Calculated properties

- D0a TiCu3, r2SCAN-optimized geometry with lattice parameters a < c < b: r2SCAN + Boltzmann transport with a constant mean free path (remark: not checked against measurements) three-axis average of the transverse orbital MR at a field-mean free path product of 100 T nm 1.6 %, three-axis average of the transverse orbital MR at a field-mean free path product of 1000 T nm 31 %, longitudinal orbital magnetoresistance Δρ/ρ at Bℓ = 100 T nm, averaged over three axes 0.93 %, longitudinal orbital magnetoresistance Δρ/ρ at Bℓ = 1000 T nm, averaged over three axes 14 %
- Zr3Al3C5 (space group P63/mmc), r2SCAN structure: r2SCAN + Boltzmann transport with a constant mean free path (remark: not checked against measurements) three-axis average of the transverse orbital MR at a field-mean free path product of 100 T nm 0.77 %, three-axis average of the transverse orbital MR at a field-mean free path product of 1000 T nm 46 %, longitudinal orbital magnetoresistance Δρ/ρ at Bℓ = 100 T nm, averaged over three axes 0.020 %, longitudinal orbital magnetoresistance Δρ/ρ at Bℓ = 1000 T nm, averaged over three axes 0.77 %
- Sr2Pt2Cd (space group Immm), r2SCAN structure, axes a < b < c: r2SCAN + Boltzmann transport with a constant mean free path (remark: not checked against measurements) three-axis average of the transverse orbital MR at a field-mean free path product of 100 T nm 0.90 %, three-axis average of the transverse orbital MR at a field-mean free path product of 1000 T nm 29 %, longitudinal orbital magnetoresistance Δρ/ρ at Bℓ = 100 T nm, averaged over three axes 0.43 %, longitudinal orbital magnetoresistance Δρ/ρ at Bℓ = 1000 T nm, averaged over three axes 12 %
- HfNiGa (space group P-62m, no. 189), cell and coordinates from the r²SCAN meta-GGA: r2SCAN with spin–orbit coupling + Boltzmann transport with a constant mean free path (remark: not checked against measurements) three-axis average of the transverse orbital MR at a field-mean free path product of 100 T nm 1.5 %, three-axis average of the transverse orbital MR at a field-mean free path product of 1000 T nm 53 %, longitudinal orbital magnetoresistance Δρ/ρ at Bℓ = 100 T nm, averaged over three axes 0.64 %, longitudinal orbital magnetoresistance Δρ/ρ at Bℓ = 1000 T nm, averaged over three axes 21 %
- Pt5AlP (space group P4/mmm, no. 123), cell and coordinates from the r²SCAN meta-GGA: PBEsol + Boltzmann transport with a constant mean free path (remark: not checked against measurements) three-axis average of the transverse orbital MR at a field-mean free path product of 100 T nm 1.5 %, three-axis average of the transverse orbital MR at a field-mean free path product of 1000 T nm 47 %, longitudinal orbital magnetoresistance Δρ/ρ at Bℓ = 100 T nm, averaged over three axes 0.39 %, longitudinal orbital magnetoresistance Δρ/ρ at Bℓ = 1000 T nm, averaged over three axes 10 %
- YPdSi (space group Pmmn), r2SCAN structure, axes a < c < b: LAK + Boltzmann transport with a constant mean free path (remark: not checked against measurements) three-axis average of the transverse orbital MR at a field-mean free path product of 100 T nm 2.1 %, three-axis average of the transverse orbital MR at a field-mean free path product of 1000 T nm 44 %, longitudinal orbital magnetoresistance Δρ/ρ at Bℓ = 100 T nm, averaged over three axes 0.74 %, longitudinal orbital magnetoresistance Δρ/ρ at Bℓ = 1000 T nm, averaged over three axes 10 %
- full-Heusler Ni2TiSn, cell and coordinates from the r²SCAN meta-GGA: PBEsol + Boltzmann transport with a constant mean free path (remark: not checked against measurements; the lattice has imaginary phonons at 295 K in one or more functionals) three-axis average of the transverse orbital MR at a field-mean free path product of 100 T nm 0.57 %, three-axis average of the transverse orbital MR at a field-mean free path product of 1000 T nm 36 %, longitudinal orbital magnetoresistance Δρ/ρ at Bℓ = 100 T nm, averaged over three axes 0.17 %, longitudinal orbital magnetoresistance Δρ/ρ at Bℓ = 1000 T nm, averaged over three axes 3.0 %
- Zr5CSb3 (space group P63/mcm), r2SCAN structure: PBEsol + Boltzmann transport with a constant mean free path (remark: not checked against measurements) three-axis average of the transverse orbital MR at a field-mean free path product of 100 T nm 4.8 %, three-axis average of the transverse orbital MR at a field-mean free path product of 1000 T nm 100 %, longitudinal orbital magnetoresistance Δρ/ρ at Bℓ = 100 T nm, averaged over three axes 2.6 %, longitudinal orbital magnetoresistance Δρ/ρ at Bℓ = 1000 T nm, averaged over three axes 36 %
- AgO (space group P42/mmc), r2SCAN structure: r2SCAN with spin–orbit coupling + Boltzmann transport with a constant mean free path (remark: not checked against measurements) three-axis average of the transverse orbital MR at a field-mean free path product of 100 T nm 0.69 %, three-axis average of the transverse orbital MR at a field-mean free path product of 1000 T nm 24 %, longitudinal orbital magnetoresistance Δρ/ρ at Bℓ = 100 T nm, averaged over three axes 0.22 %, longitudinal orbital magnetoresistance Δρ/ρ at Bℓ = 1000 T nm, averaged over three axes 7.9 %
- KNa2 (space group P63/mmc), r2SCAN structure: PBEsol + Boltzmann transport with a constant mean free path (remark: not checked against measurements; a lower, magnetic state may exist) three-axis average of the transverse orbital MR at a field-mean free path product of 100 T nm 4.8 %, three-axis average of the transverse orbital MR at a field-mean free path product of 1000 T nm 91 %, longitudinal orbital magnetoresistance Δρ/ρ at Bℓ = 100 T nm, averaged over three axes 2.4 %, longitudinal orbital magnetoresistance Δρ/ρ at Bℓ = 1000 T nm, averaged over three axes 33 %
- Hf2Hg (space group I4/mmm), r2SCAN structure: r2SCAN with spin–orbit coupling + Boltzmann transport with a constant mean free path (remark: not checked against measurements; the lattice has imaginary phonons at 295 K in one or more functionals) three-axis average of the transverse orbital MR at a field-mean free path product of 100 T nm 0.64 %, three-axis average of the transverse orbital MR at a field-mean free path product of 1000 T nm 31 %, longitudinal orbital magnetoresistance Δρ/ρ at Bℓ = 100 T nm, averaged over three axes 0.20 %, longitudinal orbital magnetoresistance Δρ/ρ at Bℓ = 1000 T nm, averaged over three axes 7.8 %
- 1T-NiTe2, cell and coordinates from the r²SCAN meta-GGA: r2SCAN with spin–orbit coupling + Boltzmann transport with a constant mean free path (remark: not checked against measurements; without dispersion, so weakly bound layers or chains may lie too far apart) three-axis average of the transverse orbital MR at a field-mean free path product of 100 T nm 1.2 %, three-axis average of the transverse orbital MR at a field-mean free path product of 1000 T nm 43 %, longitudinal orbital magnetoresistance Δρ/ρ at Bℓ = 100 T nm, averaged over three axes 0.69 %, longitudinal orbital magnetoresistance Δρ/ρ at Bℓ = 1000 T nm, averaged over three axes 24 %